Calculated properties

Within DFT (r2SCAN), the 197Au Mössbauer spectrum of Sc2Mg2Cu2AuZn [P-4m2] is found to have a gold quadrupole splitting Δ of 0.08 mm/s, an EFG Vzz (Au) of 0.75 ×10²¹ V/m² and a ηQ(Au) of 0.00.
1L-MoSi2N4/1L-BiTeI was studied in r2SCAN+rVV10 with HSE06 band edges, where its Ec(top layer) - Ec(bottom layer) equals 1.742 eV.
BaO16Ti8 [I-4] was studied in r2SCAN+U, where its net spin moment equals 0.00 μ_B/atom.
Within r2SCAN+rVV10, S2Te [C2] is found to have an rms atomic displacement of tellurium per Cartesian direction at 298 K of 0.135 Å and an rms atomic displacement of sulfur per Cartesian direction at 298 K of 0.143 Å.
V on Mg's site in BiMgVO5 [P21/c] (in the growth that favours it most) was studied in r2SCAN with HSE06 band edges (remark: further charges may be stable), where its defect formation energy E^f for a mid-gap Fermi level equals -0.32 eV.
HfTe4Ti2 [C2/m] was studied in DFT (r2SCAN), where its Curie temperature TC equals 119 K.
Within DFT (r2SCAN), a neutral silver vacancy (VAg) in Ag2Sr3Zn9 [Immm] (Ag-rich limit) (remark: ends as Zn on Ag's site, 4.7 Å from a vacancy of Zn) is found to have a formation energy of 0.77 eV.
GeIrS4 [C2/m] was studied in r2SCAN+rVV10, where its Ir NQCC (absolute value) equals 219 MHz and its highest-frequency Ir NQR line equals 117 MHz.